Calculated properties

ordered Ge0.375Si0.625 [Pmm2] / GFN1-xTB (tight binding) / computed largest energy gap near the Fermi level 0.345 eV / computed E_LUMO − E_HOMO 0.345 eV
GaAl2PAs2 [Cm], Te_{P} center, with 25% tellurium / optB88-vdW / computed largest energy gap near the Fermi level 1.412 eV / computed E_LUMO − E_HOMO 0.000 eV
GeSi2N4 [P21/m] / HSEsol / computed largest energy gap near the Fermi level 5.396 eV / computed E_LUMO − E_HOMO 5.396 eV
antimony oxybromide (SbOBr) [P4/nmm], neutral V_{Sb} center, cell size N_atoms = 24 / r²SCANh (remark: doubtful: the moment doesn't fit the electron count, so bands are partly filled on this k-mesh) / computed largest energy gap near the Fermi level 2.036 eV / computed E_LUMO − E_HOMO 0.000 eV / net spin magnetization integrated over the cell 1.5 μ_B / maximum spin magnetic moment on a single atom 0.097 μ_B